Computed values

MnRh5 in #123, neutral vacant manganese site (Va_Mn), 48-site supercell by r²SCAN => density of states within about 0.4 eV of the Fermi energy 1.179 states/eV per atom, spin polarization near the Fermi level 1.70 %, net spin magnetisation per cell 2.379 μ_B, maximum spin magnetic moment on a single atom 3.739 μ_B
WC-type molybdenum mononitride in #187, zinc on the molybdenum site (Zn_Mo), 5.56% Zn doping by r²SCAN+D3(BJ) => density of states within about 0.4 eV of the Fermi energy 0.493 states/eV per atom